{"formula": "Ba2ScTe3F", "sg": "I4mm", "case": "at 3 GPa", "xc": "PBE", "calculated Eg^dir [eV]": 0.611}
{"formula": "tetragonal LLTO (LiLaTi₂O₆)", "xc": "SevenNet-l3i5 (machine-learned potential)", "formation energy from the elements [eV atom⁻¹]": -3.01}
{"formula": "ordered Zr₀.₂Ti₀.₈N", "sg": "R3̄m", "case": "-0.8% biaxial strain in the (10-10) plane", "xc": "LAK", "V/N [Å³/atom]": 10.2}
{"formula": "Y₄Ga₃AlN₈", "sg": "P4̄", "xc": "PET-MAD-S 1.6 (machine-learned potential)", "second-order elastic constant C44 [GPa]": 81.44, "isotropic Poisson ratio (VRH)": 0.325, "longitudinal sound speed in the polycrystalline material [km s⁻¹]": 6.462, "vt (polycrystal) [km s⁻¹]": 3.292, "elastic-constant Debye temperature TD [K]": 455.8}
{"formula": "MnFeNi6", "sg": "P4/mmm", "xc": "PBE", "lattice parameter along the a axis [Å]": 3.559, "c lattice constant [Å]": 7.112, "ρ [g/cm3]": 8.535, "average nearest-neighbor distance [Å]": 2.500}
{"formula": "ordered In₀.₅Al₀.₅", "sg": "R3̄m", "xc": "PET-MAD-S 1.6 (machine-learned potential)", "remark": "without LO-TO splitting", "ω_max(Γ) [cm-1]": 235}
{"formula": "Cu5FeF8", "sg": "R-3m", "xc": "PBE+U", "lattice parameter along the a axis [Å]": 5.991, "c lattice constant [Å]": 19.01}
{"formula": "MgGeN₂", "sg": "P3m1", "case": "+1% biaxial strain in the (0001) plane", "xc": "PET-OMAD-S (machine-learned potential)", "V/N [Å³/atom]": 12.2}